Simulation summary

Crystal	Space group	Case	Method	Remark	Result
Au2SiS3	Cmc2_1	-	r2SCAN+rVV10	-	hull distance 67 meV/atom; cohesive energy Ec 3.95 eV per atom; theoretical density 6.43 g/cc; DFT+SOC formation energy -0.325 eV per atom
BaGaF5	P212121	Y on Ba's site	r2SCAN with HSE06 band edges	-	trap level Et − Ev (+/-) 6.96 eV; trap depth Ec − Et (+/-) 1.58 eV
LaAu2	P6/mmm	neutral La vacancy, La-rich	DFT-r2SCAN	-	formation energy before relaxation 3.88 eV
AlSrF5	P2_1/c	oxygen dopant on a fluorine site, 4e (0.37, 0.01, 0.78)	r2SCAN with HSE06 band edges	-	0–0 transition energy for electron capture starting from charge state 0 5.58 eV; reorganization energy for electron capture by the q = 0 defect 2.17 eV; average vibrational quantum for electron capture by a centre of charge 0 60 meV; Huang–Rhys factor S (lower bound, electron capture, q = 0) 35.9; classical barrier for nonradiative electron capture in the 0 charge state 1.34 eV; PL band maximum ħω_max for radiative capture of a CBM electron in charge state 0 3.41 eV
rhombohedral LaAlO3	R-3c	La vacancy	r2SCAN with HSE06 band edges	-	trap level Et − Ev (2-/3-) 1.26 eV; trap depth Ec − Et (2-/3-) 4.05 eV
C9H11ClCuN6(100) slab	Pmn2_1	terminated by H over H, CN, 2 C, 2 H, N and CuC3N2H3Cl, from the bulk band edges	r2SCAN+rVV10	-	electron affinity (EA) 0.67 eV
K-phase YSiO2N	C2/c	O vacancy, site 8f at 0.14 0.15 0.2	r2SCAN with HSE06 band edges	further charges may be stable; By its imaginary polar vibration the perfect crystal would distort at 0 K, and these numbers are for the undistorted form	0–0 transition energy for electron capture starting from charge state +1 2.96 eV; reorganization energy for electron capture by the q = +1 defect 1.51 eV; average vibrational quantum for electron capture by a centre of charge +1 63 meV; classical barrier for nonradiative electron capture in the +1 charge state 0.35 eV; PL band maximum ħω_max for radiative capture of a CBM electron in charge state +1 1.45 eV; full width at half maximum of the emission band at room temperature for electron capture at charge +1 0.79 eV
VAgCaO4(001) slab	Pnma	terminated by half a plane of O over half a plane of O, Ag, V, 2 O, Ca, Ca, 2 O, V, Ag and 2 O	DFT-r2SCAN	-	mean in-plane tensile surface stress 1.1 N/m